Simulation summary

CH₃CH₂I(ads) → CH₂CH₂I(ads) + H(ads) on Rh(111) at an I precoverage of 5.0 nm⁻², 1.01 nm² surface supercell | rev-vdW-DF2 | dTS(C-H), breaking bond 1.57 Å | ν_imag of the transition state (magnitude, slab frozen) 841 cm-1 | total net Bader charge of the adsorbed species in the TS geometry 0.06 e | ZPVE correction to the forward barrier height -0.17 eV
dissociation of adsorbed C₂H₄ into CH₂CH* and H* on Al-terminated ZrAl₃(110) (D0₂₃ structure) | rev-vdW-DF2 | dTS(C-H), breaking bond 1.57 Å | ν_imag of the transition state (magnitude, slab frozen) 602 cm-1 | total net Bader charge of the adsorbed species in the TS geometry -1.51 e | ZPVE correction to the forward barrier height -0.16 eV
dissociation of adsorbed C₂H₂ into adsorbed CHC and H on Ir(100) | rev-vdW-DF2 | dTS(C-H), breaking bond 1.47 Å | ν_imag of the transition state (magnitude, slab frozen) 826 cm-1 | total net Bader charge of the adsorbed species in the TS geometry -0.38 e | ZPVE correction to the forward barrier height -0.15 eV
the reaction Co(EtCp)2* → Co(cyclo[C(CHCH3)CHCHCHCH])(EtCp)* + H* on Si-terminated CoSi2(111) precovered with 8.1 H per nm², 1.49 nm² cell | rev-vdW-DF2 (remark: the layer has a lower arrangement that the search missed) | dTS(C-H), breaking bond 2.04 Å | ν_imag of the transition state (magnitude, slab frozen) 99 cm-1 | total net Bader charge of the adsorbed species in the TS geometry -0.91 e | ZPVE correction to the forward barrier height -0.17 eV
the reaction MoCp(CO)2(NO)* → Mo(cyclo[CCHCHCHCH])(CO)2(NO)* + H* on Mo(321) precovered with 1.8 (Cp) per nm², 1.67 nm² cell | rev-vdW-DF2 | dTS(C-H), breaking bond 1.52 Å | ν_imag of the transition state (magnitude, slab frozen) 1136 cm-1 | total net Bader charge of the adsorbed species in the TS geometry -3.94 e | ZPVE correction to the forward barrier height -0.20 eV
cyclo[CCH₂CH₂CHCCHCH₂CH](ads) + O(ads) → cyclo[CCHCH₂CHCCHCH₂CH](ads) + OH(ads) on Pt(111) | rev-vdW-DF2 | dTS(C-H), breaking bond 1.41 Å | H···O distance in the TS geometry (bond making) 1.18 Å | ν_imag of the transition state (magnitude, slab frozen) 1228 cm-1 | total net Bader charge of the adsorbed species in the TS geometry -0.52 e | ZPVE correction to the forward barrier height -0.17 eV
reaction Cu(acac)* → Cu(CH3C(O)CHC(CH2)O)* + H* on Al/Cu-terminated θ-CuAl2(101), acac: acetylacetonate | rev-vdW-DF2 | dTS(C-H), breaking bond 1.70 Å | ν_imag of the transition state (magnitude, slab frozen) 1073 cm-1 | total net Bader charge of the adsorbed species in the TS geometry -2.66 e | ZPVE correction to the forward barrier height -0.19 eV
reaction chd* → cyclo[CH2CHCHCHCHCH]* + H* on Ru(0001) precovered with 0.6 cymene per nm², 1.59 nm² cell, chd: 1,3-cyclohexadiene, cymene: p-cymene | rev-vdW-DF2 | dTS(C-H), breaking bond 1.38 Å | ν_imag of the transition state (magnitude, slab frozen) 530 cm-1 | total net Bader charge of the adsorbed species in the TS geometry -0.43 e
CH₂C(O)CHCC* dissociation to CHC(O)CHCC* + H* on the RuAl(110) surface exposing both Al and Ru | rev-vdW-DF2 | dTS(C-H), breaking bond 1.52 Å | ν_imag of the transition state (magnitude, slab frozen) 896 cm-1 | total net Bader charge of the adsorbed species in the TS geometry -2.27 e | ZPVE correction to the forward barrier height -0.16 eV
CH₂* → CH* + H* on the Al-terminated Ni₂Al₃(101̄1) surface | rev-vdW-DF2 | dTS(C-H), breaking bond 1.60 Å | ν_imag of the transition state (magnitude, slab frozen) 1123 cm-1 | total net Bader charge of the adsorbed species in the TS geometry -2.14 e | ZPVE correction to the forward barrier height -0.15 eV
CH₃CH(CH₃)NC(CH₂)NC(CH₃)CH₃(ads) → CH₃CH(CH₃)NC(CH₂)NC(CH₂)CH₃(ads) + H(ads) on Al/Cu-terminated η2-CuAl(001) in the b < c < a axis setting | rev-vdW-DF2 (remark: the barrier may be far too high, as the path may not begin at the reactant's lowest pose) | dTS(C-H), breaking bond 1.61 Å | ν_imag of the transition state (magnitude, slab frozen) 756 cm-1 | total net Bader charge of the adsorbed species in the TS geometry -2.04 e | ZPVE correction to the forward barrier height -0.15 eV